aqueous conversion of [Ta(C3H7NO2)(OH)5] (octahedral, singlet, ligand bound by 1 carboxyl O, protonated at amine N) to [Ta(C3H6NO2)(OH)4] (octahedral, singlet, ligand bound by 1 amine N and 1 carboxyl O), balanced by liquid water; ligand, in any protonation state: β-alaninate by LC-ωPBE-D3(BJ)/SMD//B3LYP-D4 with no outer waters (remark: not checked against measurements) -> ΔG°(25 °C) -14.6 kJ/mol
the aqueous conversion of [Sn(C2H8N2)(H2O)2]²⁺ (distorted seesaw, singlet, ligand bound by 2 amine N) to [Sn(C2H9N2)(OH)(H2O)2]²⁺ (seesaw, singlet, ligand bound by 1 amine N, protonated at amine N), balanced by liquid water; ligand, in any protonation state: ethylenediamine by LC-ωPBE-D3(BJ)/SMD//B3LYP-D4 with no outer waters (remark: not checked against measurements) -> ΔG°(25 °C) 15.2 kJ/mol